According to TASK, TiSnPtSe6 (Cm) (remark: doubtful) has an electron band mass of 1.41 m0. According to OFR2, SrHN (I4mm) has an electron band mass of 0.31 m0. At the r2SCAN+D3(BJ) level, Ca₂CdI₆ (C2/m) (remark: doubtful) shows an electron band mass of 0.41 m0. At the TASK level, Ra3SrTe4 (Cmmm) (remark: doubtful) shows an electron band mass of 0.40 m0. According to optB86b-vdW, As₂STeSe (P2/m) has an electron band mass of 0.11 m0. According to r2SCAN+SOC, Cu₄TiTe₄ (I4̄2m) has an electron band mass of 0.83 m0. According to r2SCAN, Na4AuHCl2 (P2/m) has an electron band mass of 0.30 m0. At the LDA level, Ca₂SnGeP₄ (I4̄) shows an electron band mass of 1.26 m0. According to PBEsol, Sr₂ThAg₂S₅ (C2/m) has an electron band mass of 0.53 m0. According to LDA, Mg₆S₂Te₃Se (Cm) has an electron band mass of 0.19 m0. At the vdW-DF-cx level, SrCaNI (P-3m1) shows an electron band mass of 0.68 m0. At the LDA level, SrGeF6 (R-3) shows an electron band mass of 0.65 m0. According to HSE06+D3(BJ), TiSn₂S₃Se₃ (R3) has an electron band mass of 0.49 m0. At the optB88-vdW level, Hg₄At₃Br₅ (Cm) shows an electron band mass of 0.32 m0. At the r2SCAN-L level, SrInClBr₂ (P2₁/m) shows an electron band mass of 1.05 m0. At the PBEsol level, HgMg2ZnSeTe3 (Amm2) shows an electron band mass of 0.12 m0. According to OFR2, IrTaO4 (I41md) has an electron band mass of 3.15 m0. According to PBEsol, Sc3Ga2Al2N7 (R-3m) has an electron band mass of 0.33 m0. At the PBEsol level, AlGa3S6 (P1) shows an electron band mass of 0.26 m0. At the WC level, NaLi3ZrSe4 (P-43m) shows an electron band mass of 1.00 m0. According to AM05, MgTiO₃ (C2/m) (remark: doubtful) has an electron band mass of 1.55 m0. At the rev-vdW-DF2 level, BiGaO3 (Cm) shows an electron band mass of 0.37 m0. At the AK13 level, Ba₂MgAs₂ (Cmc2₁) shows an electron band mass of 0.54 m0. According to HSE06+D3(BJ), GeZr₄S₃Se₇ (P3m1) (remark: doubtful: the gap is so narrow that the bands may be inverted) has an electron band mass of 0.42 m0.